Ag2BiScSe4 (P2/m)
functional: r2SCAN+SOC
remark: The undoped crystal's own electrons and holes change the coefficient by 10 μV/K or more up to 10¹⁸ per cm³ at 600 K and up to 10¹⁹ at 900 K, and the second set's often at heavier doping and lower temperature too. Those values hang on the gap, and on giving electrons and holes the same relaxation time. r2SCAN usually makes a gap too narrow. HSE06 gives these bands a gap of 0.70 eV
Seebeck coefficient α at 300 K without doping: 47 uV/K
Seebeck coefficient α at 600 K without doping: 28 uV/K
Seebeck coefficient α at 900 K without doping: 44 uV/K

Sr₂NCl (strontium nitride chloride) (#166)
functional: DFT-r2SCAN
high-frequency dielectric constant: 4.29
ionic permittivity: 9.38
refractive index n: 2.07
birefringence: 0.095
normal-incidence reflectance below the band gap: 0.122
clamped-ion polarisability: 11.5 Å³ per formula unit

CaAu₅ (#216)
functional: DFT-r2SCAN
square root of the per-axis mean-square displacement (MSD) of Ca at 298 K: 0.118 Å
square root of the per-axis mean-square displacement (MSD) of Au at 298 K: 0.143 Å

Li₂CrF₆ (#14)
functional: r2SCAN+U
relative change in cell parameter a (%) for a relative volume change of 1%: 0.33
percent change in lattice parameter b per 1% change in volume: 0.33
percent c-axis strain at 1% volumetric strain: 0.33

Sr2CrOsO6 (R-3), at 300 K
functional: r2SCAN+U
lattice thermal conductivity κL: 3.7 W/m·K
isotopically pure κph: 3.7 W/m·K
lattice contribution to the thermal conductivity with 100 nm grains: 3.3 W/m·K
lattice thermal diffusivity αL: 1.3 mm²/s
constant-volume volumetric heat capacity ρc_v: 2.76 MJ/(m³ K)
heat-capacity-weighted anharmonic linewidth-to-frequency ratio in percent: 2.5

HfFeIrGa (#216)
functional: DFT-r2SCAN
average phonon frequency of the Hf atoms: 149 cm^-1
average phonon frequency of the Fe atoms: 206 cm^-1
average phonon frequency of the Ir atoms: 136 cm^-1
average phonon frequency of the Ga atoms: 173 cm^-1

BaMn(CO3)F2 (P63/m)
functional: r2SCAN+U
wavenumber shift per unit pressure of the highest-lying mode: 6.2 cm-1/GPa
Grüneisen parameter γi of the highest-wavenumber mode: 0.27
γ_min for phonon modes with ω ≥ 50 cm-1: -0.1
bulk modulus (K): 64 GPa

CaCu5-type SrCu5 (P6/mmm)
functional: DFT-r2SCAN
electron-phonon interaction constant λel-ph: 0.29
Σλ_ν/λ for the three lowest phonon branches (ν = 1–3): 29 %
superconducting Tc: 0.00 K
anisotropic Tc: 0.00 K
phonon-enhanced Sommerfeld coefficient: 8.3 mJ/(K² mol of formula units)
N(EF) for both spins: 0.45 per eV per atom

CsLaS2 (R-3m), electrons
functional: r2SCAN+SOC
thermopower at 600 K for a doping level of 1e+18 cm⁻³: -626 uV/K
thermopower at 600 K for a doping level of 1e+19 cm⁻³: -428 uV/K
thermopower at 600 K for a doping level of 1e+20 cm⁻³: -236 uV/K
thermopower at 600 K for a doping level of 1e+21 cm⁻³: -81 uV/K

B₂CS (#122)
functional: DFT-HSE06
high-frequency dielectric constant: 7.13
refractive index n: 2.67
birefringence: 0.107
normal-incidence reflectance below the band gap: 0.207
clamped-ion polarisability: 5.66 Å³ per formula unit

sodium electro-sodalite (Na₄Al₃Si₃O₁₂), at a temperature of 600 K
functional: DFT-r2SCAN
lattice thermal conductivity κL: 2.2 W/m·K
isotopically pure κph: 2.2 W/m·K
lattice contribution to the thermal conductivity with 100 nm grains: 1.8 W/m·K
lattice thermal diffusivity αL: 0.98 mm²/s
constant-volume volumetric heat capacity ρc_v: 2.30 MJ/(m³ K)
heat-capacity-weighted anharmonic linewidth-to-frequency ratio in percent: 5.5

BiRhTiO6 (P312)
functional: DFT-r2SCAN
remark: may be too low, without LO-TO splitting
frequency of the highest phonon mode: 661 cm^-1

C4H14F5InN2 (Ibam), electrons
functional: r2SCAN+SOC
thermopower at 300 K for a doping level of 1e+18 cm⁻³: -556 uV/K
thermopower at 300 K for a doping level of 1e+19 cm⁻³: -359 uV/K
thermopower at 300 K for a doping level of 1e+20 cm⁻³: -174 uV/K
thermopower at 300 K for a doping level of 1e+21 cm⁻³: -45 uV/K

TlAgTeO₃ (#45)
functional: r2SCAN and r2SCAN+rVV10
highest infrared-active longitudinal optical mode frequency: 729 cm^-1

La₂N₂S (#15), at a temperature of 300 K
functional: DFT-r2SCAN
phonon frequency below which 50% of the heat is carried: 52 cm^-1
phonon frequency below which 90% of the heat is carried: 208 cm^-1

Bi₃AlO₆ (#36), hole carriers
functional: r2SCAN+SOC
maximum PF/τ at 300 K: 15 ×10¹⁰ W/(m K² s)
maximum PF/τ at 600 K: 25 ×10¹⁰ W/(m K² s)
maximum PF/τ at 900 K: 28 ×10¹⁰ W/(m K² s)